Crystal  Symmetry  Theory  N(EF) including spin-orbit coupling [per eV per atom]
orthorhombic Ce2Ir3Ge5  Ibam  r²SCAN  0.63
tetragonal BaCaAu2In  I-4m2  r²SCAN  0.56
monoclinic YPd4Pt  C2/m  r²SCAN  0.45
monoclinic HfZrTiNi2Pd2As4  Pm  r²SCAN  0.18
trigonal Sc3Ni8Sn  P3m1  r²SCAN  0.66
Mg4MnAu5  P4/mmm  r²SCAN  0.29
tetragonal SrRhPdSnSb  P4/nmm  r²SCAN  0.65
orthorhombic Ca4AgAuN  Cmcm  r²SCAN  0.31